Within ωB97X-D3(BJ), the reactant complex of the gas-phase protolysis CuI + CH3CH(CH3)OH → Cu(CH3CH(CH3)O) + HI (multiplicity: singlet) is found to have an entropy difference ΔS vs. free reactants (298 K, 1 bar) of -147.5 J/(mol K) and a Σq_Hirshfeld (atoms of reactant 1) of -0.22 e.
the reactant complex of the gas-phase ligand exchange Ti(N(CH3)2)4 + AlI3 → Ti(N(CH3)2)3I + Al(N(CH3)2)I2 (multiplicity: singlet) was studied in ωB97X-D3(BJ), where its entropy difference ΔS vs. free reactants (298 K, 1 bar) equals -224.9 J/(mol K) and its Σq_Hirshfeld (atoms of reactant 1) equals 0.29 e.